Calculated properties

Compound & System & Theory & Remark & Closest Mo···O contact, Mo of the molecule to O of the surface [angstrom] & h(Mo) of the precursor above the uppermost heavy atom of the unperturbed layer [angstrom] & Total Bader charge of the adsorbed molecule [e] \\
\hline
amorphous Al$_{2}$O$_{3}$ surface bearing 7.2 OH groups per nm² & MoO2Br2 adsorbed on a full inhibitor layer of acetylacetone (enol) (bound by Hacac + OH* → C5H7O2* + H2O; 3.6 per nm²), less one molecule per cell,, in-plane cell area 1.11 nm² & r²SCAN+rVV10 & one patch of a glass that a learned potential made; the slab has a lower form & 2.06 & -1.9 & -0.20 \\